DFT results

When Bi2ErO4Cl (P4/mmm, No. 123) is calculated with r²SCAN, the Cl c-axis RMS displacement at 298 K is 0.136 angstrom and the r.m.s. amplitude of thermal vibration of Cl transverse to the c-axis at T = 298 K is 0.125 angstrom.
We ran r²SCAN on chromium carbodiimide (R-3c, No. 167) and found that its average on-site force constant of Cr is 300 N/m, its average on-site force constant of C is 883 N/m and its average on-site force constant of N is 536 N/m.